Simulation summary

Q: What does DFT (PBEsol) give for Fe on the Ru site in Ca$_{6}$RuO$_{8}$ [Fm$\bar{3}$m, No. 225] (1 in 4)?
A: The density of states N(E) averaged over approximately E$_{F}$ ± 0.4 eV is 0.207 states/eV per atom, the spin polarisation in the vicinity of the Fermi level is -86.95 %, the net spin magnetisation per cell is 12 μ_B and the maximum site-projected spin moment is 3.898 μ_B.

Q: What does N12 give for Al substituting for Ni (site 5 of 5) in VNi12Sb3 [P4/mmm] (4.17% Al)?
A: The density of states N(E) averaged over approximately E$_{F}$ ± 0.4 eV is 0.821 states/eV per atom.